DFT results

With r²SCAN, we obtain for a tantalum interstitial in Al8SbAs7 in F-43m, cubic (an ordered alloy) a distance from the Ta atom to its nearest neighbour, Al (charge +2) of 2.69 Å, a distance from the Ta atom to its nearest neighbour, Al (charge +1) of 2.62 Å and a distance from the Ta atom to its nearest neighbour, Al (charge 0) of 2.56 Å.